Calculated properties

A surface O atom (bonded to 2 Al, and to Si of the adsorbate; 0.2 Å above the adsorbate-free surface's top heavy atom) beside reacted SiCl4 (split into Cl3Si (on Al and O) and Cl (on Al)) on bare alpha-Al2O3 (0001) (coverage 0.73 per nm²) was studied in r2SCAN+rVV10 (remark: other products may be lower), where its shortest O–Al bond length equals 1.89 Å, its longest O-Al bond distance equals 1.98 Å and its substrate–adsorbate bond distance d(O–Si) equals 1.63 Å.